Calculated properties

We ran r2SCAN-D4/SMD//B3LYP-D4 on the zirconium silicate model compound SiF₃-OZr(OH)₃ undergoing Si–O cleavage by H₃PO₄ in aqueous medium (3 additional explicit water molecules, 1 M etchant, associative mechanism) (remark: this method missed its lab check; rough, as its top isn't a saddle; the metal has fewer neighbors than in many solids, so may react far more easily than its film; the metal may hold too few waters; forms with a further bridge, which can be much lower, were left out) and found that its effective activation Gibbs energy at 25 °C (maximum rise above the lowest preceding minimum, reactants included) is 57.1 kJ mol⁻¹ and its log10 of the Eyring rate constant per bond (s⁻¹) at 25 °C and 1 M etchant is 2.8. We ran ωB97M-V/SMD//B3LYP-D4 on the aqueous cleavage of the Si-P bond of Si(OH)3-PH2 (a cluster model of phosphorus-doped silicon) by HF2⁻ (3 further explicit waters, etchant at 1 mol/L, an alternative to the lowest path found, associative path) (remark: this method missed its lab check) and found that its effective activation Gibbs energy at 25 °C (maximum rise above the lowest preceding minimum, reactants included) is 48.4 kJ mol⁻¹. We ran DLPNO-CCSD(T)/CBS//B3LYP-D4 plus ωB97M-V/SMD solvation on the aqueous cleavage of the Si-C bond of Si(OH)2F-CH3 (a cluster model of a low-k organosilicate) by NH2O⁻ (3 further explicit waters, etchant at 1 mol/L, an alternative to the lowest path found, associative path) (remark: this method missed its lab check) and found that its effective activation Gibbs energy at 25 °C (maximum rise above the lowest preceding minimum, reactants included) is 159.6 kJ mol⁻¹. When the reaction of Si(OH)₃-Si(OH)₃ with H2O in water breaking the Si-Si bond (Si cluster model) (+3 explicit H2O, pure H2O, associative) is calculated with PBE0-D3(BJ)/SMD//B3LYP-D4 (remark: this method missed its lab check), the effective activation Gibbs energy at 25 °C (maximum rise above the lowest preceding minimum, reactants included) is 108.7 kJ mol⁻¹ and the per-bond log10 TST rate (rate in s⁻¹) in water alone at T = 25 °C is -6.2.